When the reaction N2(g) → N2* (addition to dangling bonds; one N atom bonds to each site) at an atom of a step's edge and the lower terrace's nearest (bare Si and bare C) on bilayer-stepped 4H-SiC(000-1), otherwise H-saturated (periodic surface cell, 2.62 nm²) is calculated with r2SCAN+rVV10 (remark: not checked against measurements; one of the step's bonds has already formed), the adsorption energy before reaction, E(adsorbed) − E(separated) is -0.30 eV.

We ran a mean-field microkinetic model on rev-vdW-DF2 (worse than guessing on published processes) on thermally activated ALD of IrSi using IrCl(CO)3/SiH3Cl cycles on IrSi(011) terminated by silicon (cell edges b < a < c) (doses: 10 Pa for 2 s then 100 Pa for 10 s, with 5 s purges) (remark: this model missed its lab check; growth from the precursor alone may be false; the model has no sink for the precursor's carbon, so any that stays limits growth; some by-products' volatility is assumed; by-products leave only because the model's crowding weakens their binding; self-limited growth, off the film's composition) and found that its net areal density of Ir atoms added per cycle at 300 °C is 7.6 atoms/nm² and its net areal density of Si atoms added per cycle at 300 °C is 13 atoms/nm².

We ran r2SCAN+rVV10 on Sb_5 on clean monoclinic HfO2(-111) (most stable isomer not lying flat on the surface) and found that its shortest Sb-Sb internuclear distance in the cluster is 2.79 Å, its distance to the nearest surface O atom is 2.05 Å, its net Bader charge of the cluster is 0.17 e, its Hirshfeld-partitioned net spin moment on the supported cluster is 0.8 μ_B and its metal–support adhesion energy of the whole cluster, with the free cluster held in its adsorbed shape (positive if bound) is 2.08 eV.

When the etch step *Pt + *O → PtO(g) (the Pt is an adatom, and takes O from the terrace) on Pt(111) with 0.9 O per nm² on its terrace (1.07 nm² cell) is calculated with rev-vdW-DF2//r2SCAN+rVV10 (remark: not checked against measurements; its electronic state is in doubt), the reaction energy to the most stable adsorbed product state found is -0.35 eV.